First-principles data

[PBEsol on r2SCAN geometries] TaSi2 (P6222), Zr on Ta's site (remark: not checked against measurements): Zr impurity formation energy, referenced to bulk Zr and bulk Ta = -0.20 eV
[DFT (r2SCAN)] a-In-Zn-O (cation ratio In:Zn = 1:5), In atom (bonded to 6 O; 3.93 Å from the defect) at interstitial H (charge -1; as a hydroxyl; nearest metals Zn at 2.5 Å, Zn at 2.5 Å, Zn at 2.5 Å, Zn at 2.6 Å and Zn at 3.1 Å) (remark: such values missed their lab check, which had only other elements; a learned potential made the glass; it may ionize in a larger cell; metals trap two of the electrons, and in HSE06 such forms are almost never as stable as charge +1): ¹¹⁵In NMR quadrupolar coupling parameter C_Q = 162 MHz, quadrupole asymmetry parameter η = 0.46
[r2SCAN-D4/SMD//B3LYP-D4] the aqueous cleavage of the B-O bond of BF2-OSi(OH)3 (a cluster model of borosilicate glass) by water (helped by H3PO4), 3 further explicit waters, etchant at 1 mol/L, associative path (remark: this method missed its lab check): ΔG for forming the first intermediate, an adduct, from the separate reactants at 25 °C = -38.3 kJ mol⁻¹
[ωB97M-V/C-PCM//B3LYP-D4] NH3 attack on a SiF3-OSiH3 cluster representing SiO2 with Si–O bond rupture in aqueous medium, 3 further explicit waters, etchant at 1 mol/L, associative path (remark: this method missed its lab check; the change with temperature is unreliable; another of the molecules may react from a side branch more easily): log10 k (Eyring, per bond, k in s⁻¹, 80 °C, 1 M etchant) = 5.9
[TASK] H_i near the SiO2/4H-SiC(1-100) interface, 1.8 Å into the amorphous SiO2 from interface 2, bonded to 1 O at charge +1, bonded to 1 O at charge -1 (remark: one site in one model; involves a charge that breaks a bond of the interface's own; the H stays a proton, with its electrons on the stack's own atoms; the same calculation in HSE06 missed its lab check): effective U for charge state 0 = 0.88 eV
[r2SCAN+rVV10//rev-vdW-DF2] CH3F adsorbate on Ir(100) (remark: the same calculation in rev-vdW-DF2 missed its lab check on binding energies): G_ads (harmonic), 10 Pa, 200 °C = 0.64 eV, G_ads (harmonic), 10 Pa, 300 °C = 0.83 eV, G_ads (harmonic), 10 Pa, 400 °C = 1.02 eV
[r2SCAN ΔSCF on r2SCAN+rVV10 geometries] hydroxylated anatase TiO2(001), with 4.7 terminal OH per nm², O atom (in ClHOTi; bonded to H and Ti; accepting an H bond from O, donating an H bond to O) of the adsorbed product of the step (O)2TiCl2* + H2O → (O)2TiCl(OH)* + HCl (earlier: TiCl4 binds at O-H and loses Cl as HCl, then the grafted group loses Cl as HCl to another O-H), coverage 0.78 per nm² (remark: its lab check passed, but had no case like this; the real surface's full reconstruction is left out; the product may have lower forms): O 1s binding energy (referenced to the vacuum level of the adsorbate-free surface, calibrated to one measured line) = 536.85 eV, O 1s CLS relative to the substrate component = 1.20 eV, O 1s initial-state shift vs. the substrate line = -0.11 eV, final-state component of the O 1s CLS (referenced to the substrate line) = 1.31 eV
[HISS] monoclinic Ga2O3, substitutional Se on the O site, on the O site with 3 Ga neighbours at a mean 1.91 Å, net spin 0 μB at charge +4 and 1 μB at charge +3, in a metastable form at charge +4 (remark: it has rearranged away from the named sites; a lower electronic state was found; one charge is never the lowest (negative U); such values missed their lab check): vertical transition energy for radiative electron capture, initial charge state +4 = 0.95 eV